formula & space group & system & functional & CBM depth below vacuum [eV] \\
\hline
lead hexafluorozirconate & - & (110) film, about 9 Å thick, with H for the outermost F & WC & 3.12 \\
tin platinum selenide (SnPtSe₄) & - & sheet & WC & 4.68 \\
NiWO4 & P21/c & (001) surface, 5.0 Å film & DFT-PBEsol & 5.71 \\
SnGeSeTe & Cc & (010) facet, 4.2 Å film & DFT-PBEsol & 3.97 \\